First-principles data

| Crystal | Symmetry | Case | Theory | Remark | Result |
|---|---|---|---|---|---|
| TiNb5C5 | C2/m | - | r2SCAN | - | minimum niobium–carbon bond distance d$_{min}$ 2.14 Å; minimum titanium–carbon bond distance d$_{min}$ 2.18 Å |
| tungstenite (tungsten disulphide) | P6$_3$/mmc | titanium on the tungsten site (TiW) | r2SCAN | - | (−1/0) charge transition level above the VBM 0.09 eV; (−2/−1) charge transition level above the VBM 0.48 eV |
| byströmite (magnesium antimonate) | - | (100) slab, 3 O termination above MgSb$_2$ | r2SCAN | - | surface energy γ 1.47 J/m2 |
| Ag2CdSiTeS3 | Cm | (110) surface, ending in half a plane of Cd over Te, from the bulk band edges | r2SCAN | - | IP 4.93 eV |
| (101)-oriented La$_2$SnO$_5$ surface | Pnma | SnO$_2$ termination above LaO$_2$, from the bulk band edges | r2SCAN | - | EA 2.37 eV |
| LiBeSb | P63mc | (11-20) surface, ending in LiBeSb over LiBeSb | r2SCAN | - | surface energy γ 0.69 J/m2 |
| chalcopyrite silver aluminium selenide | - | silver self-interstitial ($\mathrm{Ag_{i}}$) | HSE06 | - | (0/+1) charge transition level above the VBM 2.27 eV; (0/+1) charge transition level below the CBM 0.03 eV |
| Sb4O4(SO4)(OH)2 | Pca21 | Sb vacancy, site 4a at 0.1 0.41 0.16, in equilibrium with the phases into which the crystal would decompose | r²SCAN with HSE06 band edges | - | formation energy with the Fermi level at midgap 0.87 eV |
| (11$\bar{2}$0)-oriented ordered Mg$_{0.5}$Zn$_{0.5}$Te surface | R3m | MgZnTe$_2$ termination above MgZnTe$_2$, from the bulk band edges | r²SCAN+rVV10 | - | IP 5.68 eV |
| (100)-oriented Ba$_5$Ti$_2$N$_6$ surface | P$\bar{1}$ | Ba termination above Ba | r2SCAN | - | onset of empty surface states below the bulk CB edge 0.82 eV; mean in-plane tensile surface stress 1.3 N/m |
| Ba$_3$V$_{0.5}$Nb$_{1.5}$O$_8$ | R$\bar{3}$m | chemically disordered alloy | r2SCAN | - | mixing enthalpy ΔH$_{mix}$ 1.6 meV atom⁻¹; regular-solution interaction parameter 0.055 eV per shared site; crystallographic density D$_x$ 5.29 g/cm³; excess volume relative to Vegard's law -0.1 % |
| hafnia | Pca2$_1$ | boron on the oxygen site (BO), 4a (0.13, 0.43, 0.36) | HSE06 | further charges may be stable | (−1/0) charge transition level above the VBM 4.20 eV; (−1/0) charge transition level below the CBM 1.89 eV; (−3/−1) charge transition level above the VBM 4.57 eV; (−3/−1) charge transition level below the CBM 1.51 eV |
| UH₁₂C₈O₆ | P-1 | (001) slab, terminated by half a plane of U, with O beneath, from the bulk band edges | HSE06 | - | IP 6.35 eV |
| (101)-oriented BaCo$_2$Ge$_2$ surface | I4/mmm | half a plane of Ba termination above Co | r2SCAN | - | surface energy γ 1.11 J/m2 |
| magnesium selenite | Pnma | magnesium self-interstitial ($\mathrm{Mg_{i}}$) | r²SCAN with HSE06 band edges | further charges may be stable | (0/+2) charge transition level above the VBM 2.77 eV; (0/+2) charge transition level below the CBM 2.84 eV |
| BaSr$_2$As$_2$ | P$\bar{3}$m1 | arsenic self-interstitial ($\mathrm{As_{i}}$) | HSE06 | further charges may be stable | (−3/−1) charge transition level above the VBM 1.64 eV; (−3/−1) charge transition level below the CBM 0.38 eV |
| (010)-oriented Sr$_2$MgBiSb surface | Cmc2$_1$ | Sr termination above Sb, from the bulk band edges | r²SCAN+rVV10 | - | EA 2.11 eV |
| CrTaF6 | I4/mmm | (112) surface, ending in half a plane of F over F, from the bulk band edges | HSE06 | - | IP 4.70 eV |
| titanite (calcium titanium silicate) | C2/c | hydrogen at an interstitial site ($\mathrm{H_{i}}$) | HSE06 | further charges may be stable | (0/+1) charge transition level above the VBM 4.18 eV; (0/+1) charge transition level below the CBM 0.51 eV |
| Hg2GeSiAs4 | I-4 | Sb on Ge's site | r²SCAN+rVV10 with HSE06 band edges | - | (0/+1) charge transition level above the VBM 0.09 eV; (0/+1) charge transition level below the CBM 0.00 eV |
| AgSn2(PO4)3 | R-3c | (10-14) surface, ending in O over O and Sn, from the bulk band edges | r2SCAN | - | EA 4.32 eV |
| (101)-oriented Pb(AsF$_6$)F surface | P$\bar{1}$ | F termination above half a plane of F, half a plane of F, AsF, F and F, from the bulk band edges | HSE06 | - | EA 4.36 eV |
| (10$\bar{1}$1)-oriented Ba$_3$Mn$_2$WO$_9$ surface | P$\bar{3}$m1 | MnO$_2$ termination above BaO | r2SCAN | - | E$_{vac}$ − E$_F$ 4.19 eV |
| (011)-oriented Y$_2$AlSi$_2$ surface | Immm | half a plane of Al termination above YSi | r2SCAN | - | E$_{vac}$ − E$_F$ 3.83 eV |